formula	symmetry	case	method	remark	result	experiment
SnSiS3	R3c	-	r2SCAN+rVV10	doubtful: the cell and its end members may not have kept one structure	energy relative to the composition-weighted average of Si2S3 and Sn2S3 in their R-3 forms -100.3 meV atom⁻¹	-
ordered Y3In0.75Al0.25	#123	-	GGA-PBEsol	-	electronic DOS in a window of about ±0.4 eV centered on the Fermi energy 1.152 states/eV per atom	-
indium arsenide	-	-	mBJ	-	theoretical largest energy gap near the Fermi level 0.559 eV; theoretical E_LUMO − E_HOMO 0.559 eV	band gap = 0.36 eV (cubic, 300 K)
MgRuGa	#107	-	GGA-PBEsol	-	electronic DOS in a window of about ±0.2 eV centered on the Fermi energy 0.510 states/eV per atom; average Fermi velocity 3.935 10⁵ m/s; Hill shear modulus 61.83 GPa; Young's modulus (Voigt–Reuss–Hill average) 152.3 GPa; elastic stiffness c11 194.4 GPa; elastic stiffness c12 93.40 GPa	-
K2CaBr4	#12	(100) surface plane, 18.3-Å-thick slab	r2SCAN meta-GGA	-	theoretical band gap Eg 4.92 eV	-
Hf5Se4	I4/m	I substituting for Se, 1 in 12	r2SCAN meta-GGA	-	substitution energy E_sub 1.83 eV	-
Ca2BiSbO6	#148	-	GGA-PBEsol	-	elastic stiffness c13 74.60 GPa; elastic stiffness c33 169.2 GPa; elastic stiffness c44 58.40 GPa; Poisson's ratio νH in the Hill approximation 0.294	-
HfVGaN	#164	-	MS-B86bl	-	electronic DOS in a window of about ±0.4 eV centered on the Fermi energy 0.494 states/eV per atom	-
LaRhAsF	#129	(101) surface plane, 7.3-Å-thick slab	OFR2	-	ionization potential 2.87 eV	-
ordered CaIn2.5Ga0.5	#139	Pb incorporated on the In sublattice (next to 4 Ca, 2 Ga and 6 In), 1 of 20 replaced	r2SCAN meta-GGA	-	electronic DOS in a window of about ±0.4 eV centered on the Fermi energy 0.459 states/eV per atom	-
Cu4Zn3Al2	#164	-	PET-OMat-S (machine-learned potential)	-	Hill shear modulus 26.13 GPa; Young's modulus (Voigt–Reuss–Hill average) 72.75 GPa; elastic stiffness c11 195.5 GPa; elastic stiffness c12 86.98 GPa; elastic stiffness c13 60.65 GPa; elastic stiffness c33 206.3 GPa	-
TiNbCo4Al2	#115	-	DFT-LDA	-	electronic DOS in a window of about ±0.4 eV centered on the Fermi energy 0.858 states/eV per atom	-
MgCd2Zn3S6	#8	-	evGW0@r2SCAN	-	theoretical largest energy gap near the Fermi level 3.187 eV; theoretical E_LUMO − E_HOMO 3.187 eV	-
BaPdP	#194	-	MACE-MPA-0 (machine-learned potential)	-	cell volume per atom 24.5 Å³ per atom	-
Au2CuSn3	#182	-	PET-MAD-S 1.6 (machine-learned potential)	-	Hill shear modulus 17.03 GPa; Young's modulus (Voigt–Reuss–Hill average) 47.74 GPa; elastic stiffness c11 98.81 GPa; elastic stiffness c12 85.57 GPa; elastic stiffness c13 52.55 GPa; elastic stiffness c33 150.8 GPa	-
Ti4Fe3RuAl8	#215	-	SCAN	-	me* 3.72 mₑ	-
Mg2BiN	#166	(11-20) surface plane, 8.2-Å-thick slab	HSE06 hybrid DFT	-	electronic DOS in a window of about ±0.2 eV centered on the Fermi energy 0.232 states/eV per atom	-
CdZn2S2Se	#186	(10-10) surface plane, 10.3-Å-thick slab	HSEsol	-	ionization potential 6.43 eV	-
gadolinium zirconate	#227	F incorporated on the O sublattice (next to 2 Zr), 1 of 28 replaced	GGA-PBEsol	-	unit cell dimension a 10.50 angstrom; average bond length at the dopant site (2 nearest neighbors) 2.172 angstrom; volumetric strain based on volume per atom -0.114 %	-
Sc3SiC	#221	Sn incorporated on the Si sublattice, 1 of 8 replaced	r2SCAN+rVV10	-	electronic DOS in a window of about ±0.4 eV centered on the Fermi energy 0.416 states/eV per atom	-
YZrBi	#139	(100) surface plane, 4.3-Å-thick slab	GGA-PBEsol	-	surface energy σ 1.36 J m-2	-
Cr3Fe3GeAs2	#189	(10-10) surface plane, 15.3-Å-thick slab	GGA-PBEsol	-	surface energy σ 2.12 J m-2	-
Hg2Mg3Se3Te2	Cm	-	GGA-PBEsol	-	theoretical band gap Eg 0.61 eV	-
InGa2As3	#115	-	SG4	-	theoretical E_LUMO − E_HOMO 0.000 eV	-
Zr6AlN	#148	(11-20) surface plane, 8.4-Å-thick slab	r2SCAN meta-GGA	-	electronic DOS in a window of about ±0.2 eV centered on the Fermi energy 1.036 states/eV per atom	-
B2 TiZn	Pm-3m	neutral Ti-on-Zn antisite, 32-atom cell	r2SCAN meta-GGA	doubtful: the moment doesn't fit the electron count, so bands are partly filled on this k-mesh	total magnetic moment per cell 2.673 μ_B; largest single-site spin moment (m_max) 1.257 μ_B	-
Cs2KIrH6	#225	(110) surface plane, 12.4-Å-thick slab	DFT-LDA	-	CBM depth below vacuum 1.82 eV	-
TaW2Mo	F-43m	(110) surface, 4.5 Å film	HSE06 hybrid DFT	-	work function φ 4.52 eV	-
SrY2S3	P-3m1	P substituting for S (next to 6 Y), 1 in 12	SevenNet-0 (machine-learned potential)	-	substitution energy E_sub -0.01 eV	-
Ta4Co5	I4/mmm	(100) surface, 4.0 Å film	GGA-PBEsol	-	electronic DOS in a window of about ±0.2 eV centered on the Fermi energy 1.241 states/eV per atom; spin polarization near the Fermi level -49.62 %; largest single-site spin moment (m_max) 1.412 μ_B	-
IrPTe	#198	(001) surface plane, 6.0-Å-thick slab	DFT-LDA	-	CBM depth below vacuum 4.73 eV	-
TiPd2Sn	-	thin (100)-oriented layer, ~8 Å thick ({110} of the parent tetragonal lattice), outermost Pd replaced by Pt	HISS	-	theoretical band gap Eg 0.00 eV	-